{"compound": "non-crystalline SiO2 with 4.1 surface OH groups per square nanometer", "system": "Mo(CO)6 adsorbed on a full inhibitor layer of CF3COOH (bound by CF3COOH + OH* → C2O2F3* + H2O; 3.4 per nm²), supercell area 1.45 nm², p_gas = 10 Pa", "method": "transition-state theory on HSE06-D3(BJ)//r²SCAN+rVV10", "remark": "not checked against measurements; one patch of a glass that a learned potential made; the slab has a lower form; with estimated vibrations", "base-10 logarithm of the equilibrium fractional coverage of the intact adsorbate at 250 °C, without reactions": -8.4}
{"compound": "bare W(110)", "system": "tetrakis(dimethylamido)zirconium adsorbed on a full inhibitor layer of (dimethylamino)trimethylsilane (bound by SiMe3(NMe2) → SiC5H14N* + ½ H2; 2.0 per nm²), less one molecule per cell,, 1.48 nm² cell, gas at 10 Pa", "method": "transition-state theory on r²SCAN+rVV10", "remark": "not checked against measurements; with estimated vibrations", "base-10 logarithm of the equilibrium fractional coverage of the intact adsorbate at 250 °C, without reactions": 0.0}
{"compound": "bare ruthenium(0001)", "system": "bis(cyclopentadienyl)ruthenium adsorbed on a full inhibitor layer of butanal (bound by butanal → C4H7O* + ½ H2; 3.8 per nm²), less one molecule per cell,, supercell area 1.57 nm², p_gas = 10 Pa", "method": "transition-state theory on rev-vdW-DF2//r²SCAN+rVV10", "remark": "not checked against measurements; with estimated vibrations", "base-10 logarithm of the equilibrium fractional coverage of the intact adsorbate at 250 °C, without reactions": -5.7}
{"compound": "NH2/NH-terminated amorphous Si3N4 (4.3 NH2/nm², 4.3 NH/nm²)", "system": "Mo(CO)6 adsorbed on a full inhibitor layer of methanesulfonic acid (bound by MeSO3H + NH2* → CH3SO3* + NH3; 3.4 per nm²), supercell area 1.16 nm², p_gas = 10 Pa", "method": "transition-state theory on optB88-vdW//r²SCAN+rVV10", "remark": "not checked against measurements; one patch of a glass that a learned potential made; the slab has a lower form; with estimated vibrations", "base-10 logarithm of the equilibrium fractional coverage of the intact adsorbate at 250 °C, without reactions": -5.7}